Calculated properties

rev-vdW-DF2 predicts that layer of F adatoms on the Al-terminated (110) surface of Al3Ta (1.4 nm² cell) (remark: the surface itself rearranges; at best metastable in rev-vdW-DF2; lies above a mixture of thinner and denser layers in rev-vdW-DF2; may be far too high, as forms that rebuild the surface were set aside) has a work function (17.2 per nm²) of 4.81 eV and a mean Bader charge per adsorbate (17.2 per nm²) of -0.92 e.
r2SCAN + T-matrix and Boltzmann transport gives Sc on Hf's site in monoclinic HfO2 (P21/c) (charge -1, no free-carrier scattering, 1e20 defects/cm³) (remark: this method missed its lab check on dopants that give free carriers; the defect's scattering is probably a little low; the host's anharmonic force constants fit less well than usual) a mean phonon-defect scattering rate from the force-constant change alone (1.5 THz) of 0.29 ns⁻¹, a mean phonon-defect scattering rate from the force-constant change alone (2 THz) of 1.1 ns⁻¹, a mean phonon-defect scattering rate from the force-constant change alone (3 THz) of 9.0 ns⁻¹, a mean phonon-defect scattering rate from the force-constant change alone (4 THz) of 18 ns⁻¹, a mean phonon-defect scattering rate from the force-constant change alone (6 THz) of 29 ns⁻¹ and a mean phonon-defect scattering rate from the force-constant change alone (8 THz) of 19 ns⁻¹.
optB88-vdW//rev-vdW-DF2 predicts that the reaction chain-C6* → CCCC* + C2* on Ni/Si-terminated NiSi(111) (chain-C6: a chain of bare carbon atoms) (remark: not checked against measurements; the surface itself rearranges) has a reaction energy (each species adsorbed separately) of -0.30 eV.
r2SCAN+rVV10 predicts that a free-standing (-101) film of 8 cation layers cut from monoclinic (P21/c) ZrO2 (with 1 × (O replaced by NH) on each face per 35 Å² cell) (remark: not checked against measurements) has a mean cation Bader charge in cation layer 1 (counted from the surface, mean of both faces) of 2.56 e, a mean cation Bader charge in cation layer 2 (counted from the surface, mean of both faces) of 2.67 e, a mean cation Bader charge in cation layer 3 (counted from the surface, mean of both faces) of 2.67 e and a mean cation Bader charge in cation layer 4 (counted from the surface, mean of both faces) of 2.68 e.
r2SCAN+rVV10 predicts that the reaction GeH4 → GeH3* + H* on clean Ge(100)-p(2×2) with buckled dimers (1.28 nm² cell) has a Ge-Ge distance at the transition state (a bond that the reaction forms) of 2.94 Å, a H-Ge distance at the transition state (a bond that the reaction forms) of 1.77 Å, a Ge-H distance at the transition state (a bond that the reaction breaks) of 1.81 Å, a lower bound on the transition state's imaginary frequency of 329 cm-1 and a zero-point correction to the transition-state energy (relative to the separated reactants) of -0.05 eV.
LAK ΔSCF on r2SCAN geometries gives a Zn atom (neighbours O at 1.97, 1.97, 1.98 and 2.16 Å; nearest metal Ga at 2.69 Å; 2.2 Å from the defect) at an O vacancy (charge +2; the missing O was bonded to 1 Ga and 3 Zn; nearest metals Ga at 1.8 Å, Zn at 2.0 Å, Zn at 2.2 Å, Zn at 2.7 Å and In at 3.6 Å) in In-Ga-Zn oxide (amorphous, 2:1:2 metal atomic ratio) (remark: not checked against measurements; a learned potential made the glass; without the cell's charged background, about 0.2 eV higher per unit of positive charge) a core-level Zn 2p binding-energy shift (relative to its element's mean in the defect-free film) of 0.50 eV.
HSE06 ΔSCF gives the mean line of the regular O atoms inside the amorphous GeO2 in a stack of GeO2/Ge(111) interface (remark: one small model of the interface) a core-level O 1s binding energy (from the valence band maximum of Ge, calibrated to one measured line) of 531.39 eV.
optB88-vdW//rev-vdW-DF2 gives the reaction Rh(CH2CHCHCH2)(Cp)* → Rh(cyclo[CCHCHCHCH])(CH2CHCHCH2)* + H* on Rh(211) (remark: this method puts whole depositions too far uphill) a reaction energy (each species adsorbed separately) of -0.87 eV.
B2GP-PLYP-D3(BJ)//ωB97X-D3(BJ) predicts that the electron-induced heterolytic cleavage IrOI → IrI⁺ + O⁻ in the gas phase (remark: not checked against measurements; a ground state's spin is unsure) has a thermochemical threshold energy at 0 K of 12.21 eV.
PBE0-D3(BJ) gives the gas-phase reaction Rh(acac)(C2H4)2 + H2 → RhH(C2H4)2 + Hacac (acac: acetylacetonato) (remark: not checked against measurements) a reaction enthalpy at 298 K of 116.8 kJ/mol and a reaction entropy at 298 K and 1 bar of 96 J/(mol K).
transition-state theory on HSE06-D3(BJ)//r2SCAN+rVV10 predicts that the reaction O-H* + Hf(NMe2)4 → O-Hf(NMe2)3* + HNMe2 (Hf(NMe2)4 = tetrakis(dimethylamido)hafnium) at a full inhibitor layer of (3-aminopropyl)triethoxysilane (bound by APTES + H* → SiC7H18NO2* + C2H6O; 1.4 per nm²) on a-SiO2 with a surface OH coverage of 4.1 per nm² (1.45 nm² cell, gas at 10 Pa) (remark: not checked against measurements; from a constrained structure, not a true saddle; one patch of a glass that a learned potential made; the slab has a lower form; with estimated vibrations) has a Arrhenius activation energy of the reaction from the adsorbed state (250 °C) of 0.50 eV, a log10 of the rate constant of the reaction from the adsorbed state in s⁻¹ (250 °C) of 7.9, a log10 of the reverse rate constant in s⁻¹ (250 °C) of 9.8 and a log10 of the reaction probability per collision (250 °C) of -5.3.
RPBE + a Boltzmann size-effect model gives rocksalt LuS (averaged over orientations, single crystal with fully diffuse surfaces) (remark: not checked against measurements; its bulk resistivity comes from a calculation that missed its lab check; the phonons aren't converged) a thin-film resistivity at 295 K (5 nm thick) of 44.0 μΩ cm, a thin-film resistivity at 295 K (10 nm thick) of 39.0 μΩ cm, a thin-film resistivity at 295 K (20 nm thick) of 36.7 μΩ cm and a thin-film resistivity at 295 K (50 nm thick) of 35.4 μΩ cm.
binary-encounter-Bethe (BEB) theory on Hartree-Fock orbitals with an ωB97M-V threshold gives gaseous GaBr3(OMe2) (name: tribromo(dimethyl ether)gallium) (remark: not checked against measurements) a peak total electron-impact ionization cross section of 20.8 Å² and an electron energy at the peak of the ionization cross section of 70 eV.
ωB97M-V//ωB97X-D3(BJ) gives gaseous Ru(Me-amd)(CO) (name: carbonyl(N,N'-dimethylacetamidinato)ruthenium) (remark: not checked against measurements; spin-contaminated) a vertical electron affinity of 0.59 eV.
r2SCAN predicts that a Zn atom (bonded to 4 O; 3.52 Å from the defect) at an O vacancy holding two H (charge 0; as two H on metals; the missing O was bonded to 3 In and 1 Zn; nearest metals Zn at 2.1 Å, In at 2.2 Å, In at 2.3 Å, In at 2.5 Å and Zn at 3.1 Å) in In-Ga-Zn oxide (amorphous, 4:2:3 metal atomic ratio) (remark: such values missed their lab check; a learned potential made the glass) has a quadrupole coupling C_Q of ⁶⁷Zn of -20.7 MHz and a field-gradient asymmetry η of 0.33.
LAK on r2SCAN geometries gives a Zn atom (bonded to 4 O at 1.93 to 2.15 Å) in In-Ga-Zn oxide (amorphous, 3:1:2 metal atomic ratio) (defect-free, quenched sample 3) (remark: such values missed their lab check; a learned potential made the glass) a quadrupole coupling C_Q of ⁶⁷Zn of -27.7 MHz.